{"compound": "H-terminated 4H-SiC(000-1) (one H per top C) with 3.1 H per nm² replaced by I", "system": "0.98 nm² supercell", "method": "HSE06//r²SCAN+rVV10", "remark": "on the hexagonally stacked one of this polytype's two terraces; r2SCAN+rVV10 missed its lab check on level shifts", "E_HOMO of the slab's top half (vs. vacuum level) [eV]": -5.53, "lowest unoccupied state in the upper half of the slab, referenced to the vacuum level [eV]": -2.18}